First-principles data

| crystal | space group | functional | result |
|---|---|---|---|
| LiRe2Rh3 | P-6m2 | PBEsol | phonon-limited resistivity at 300 K along the best direction 12.03 μΩ cm; ratio of the highest to the lowest resistivity by direction 4.85; phonon-limited resistivity at 77 K by Ziman's formula 2.28 μΩ cm; rise of the phonon-limited resistivity with temperature at 300 K 0.37 % per K; Drude lifetime of the electrons at 300 K 8.2 fs; plasma energy in PBEsol 6.05 eV |
| CsCl-type MgAg | - | PBEsol | phonon-limited resistivity at 300 K along the best direction 3.74 μΩ cm; ratio of the highest to the lowest resistivity by direction 1.00; resistivity at 300 K of a square wire 8 nm wide 12.8 μΩ cm |
| KZn4SnAs2 | P-6m2 | PBEsol | phonon-limited resistivity at 300 K along the best direction 33.36 μΩ cm; ratio of the highest to the lowest resistivity by direction 217.25; phonon-limited resistivity at 77 K by Ziman's formula 11.06 μΩ cm; rise of the phonon-limited resistivity with temperature at 300 K 0.34 % per K; Drude lifetime of the electrons at 300 K 9.7 fs; plasma energy in PBEsol 3.18 eV |
| Ti$_{2}$InC MAX phase | - | PBEsol | phonon-limited resistivity at 300 K along the best direction 8.40 μΩ cm; ratio of the highest to the lowest resistivity by direction 4.61; resistivity at 300 K of a square wire 8 nm wide 18.3 μΩ cm |
| LaRu2Si2 | I4/mmm | r2SCAN | phonon-limited resistivity at 300 K along the best direction 10.09 μΩ cm; ratio of the highest to the lowest resistivity by direction 2.46; phonon-limited resistivity at 77 K by Ziman's formula in r2SCAN 2.39 μΩ cm; rise of the phonon-limited resistivity with temperature at 300 K in r2SCAN 0.38 % per K; Drude lifetime of the electrons at 300 K in r2SCAN 16.7 fs; plasma energy in r2SCAN 4.19 eV |
| ThCr2Si2-type BaRu$_{2}$As$_{2}$ | I4/mmm | r2SCAN | phonon-limited resistivity at 300 K along the best direction 24.89 μΩ cm |
| TiFe$_{6}$Si | P4/mmm | PBEsol | phonon-limited resistivity at 300 K along the best direction 30.66 μΩ cm; mean spin polarisation of a current that phonons alone scatter 3 %; size of the mean spin polarisation of a current that phonons alone scatter 3 %; largest spin polarisation along any direction of a current that phonons alone scatter 15 % |
| δ-Pd$_{2}$Al$_{3}$ | P-3m1 | PBEsol | phonon-limited resistivity at 300 K along the best direction 5.83 μΩ cm; ratio of the highest to the lowest resistivity by direction 1.34; phonon-limited resistivity at 77 K by Ziman's formula 0.78 μΩ cm; rise of the phonon-limited resistivity with temperature at 300 K 0.384 % per K; Drude lifetime of the electrons at 300 K 22.6 fs; plasma energy in PBEsol 5.84 eV |
| BiThTe | P4/nmm | r2SCAN | phonon-limited resistivity at 300 K along the best direction 15.91 μΩ cm; ratio of the highest to the lowest resistivity by direction 16.57; phonon-limited resistivity at 77 K by Ziman's formula in r2SCAN 5.01 μΩ cm; rise of the phonon-limited resistivity with temperature at 300 K in r2SCAN 0.34 % per K; Drude lifetime of the electrons at 300 K in r2SCAN 11.8 fs; plasma energy in r2SCAN 4.24 eV |
| Mg2Ti4C3O3 | P-3m1 | PBEsol | phonon-limited resistivity at 300 K along the best direction 16.65 μΩ cm; ratio of the highest to the lowest resistivity by direction 609.74; phonon-limited resistivity at 77 K by Ziman's formula 1.18 μΩ cm; rise of the phonon-limited resistivity with temperature at 300 K 0.496 % per K; Drude lifetime of the electrons at 300 K 20.2 fs; plasma energy in PBEsol 3.12 eV |
| LaRhGa$_{3}$ | Cmcm | PBEsol | phonon-limited resistivity at 300 K along the best direction 29.65 μΩ cm; ratio of the highest to the lowest resistivity by direction 1.66; phonon-limited resistivity at 77 K by Ziman's formula 6.83 μΩ cm; rise of the phonon-limited resistivity with temperature at 300 K 0.352 % per K; Drude lifetime of the electrons at 300 K 11.9 fs; plasma energy in PBEsol 3.35 eV |
| RbAlSn | P4/nmm | PBEsol | phonon-limited resistivity at 300 K along the best direction 38.63 μΩ cm; ratio of the highest to the lowest resistivity by direction 73.18; phonon-limited resistivity at 77 K by Ziman's formula 11.35 μΩ cm; rise of the phonon-limited resistivity with temperature at 300 K 0.351 % per K; Drude lifetime of the electrons at 300 K 11.1 fs; plasma energy in PBEsol 2.77 eV |